Task: estimate the HISS result for C on Si's site near the interface of SiO2 on 4H-SiC(11-20) (2.0 Å into the amorphous SiO2 from interface 2, at a site bonded to 1 C + 3 O) (remark: one site in one model; shallow levels aren't counted; includes a wider rearrangement of the stack; its depth differs with its charge).
Answer: most stable defect charge state at the valence-band edge of 4H-SiC 1 e and stable defect charge in the n-type limit (EF = E_CBM) of 4H-SiC -2 e

Task: estimate the DFT-r2SCAN result for an O vacancy close to the interface between Al₂O₃ and 4H-SiC(0001) (0.8 Å into the amorphous Al2O3 from interface 1, the Si face, (0001), of 4H-SiC against Al2O3) (remark: one site in one model; shallow levels aren't counted; includes a wider rearrangement of the stack; a lower structure may be missing).
Answer: most stable defect charge state at the valence-band edge of 4H-SiC 2 e and stable defect charge in the n-type limit (EF = E_CBM) of 4H-SiC 0.00 e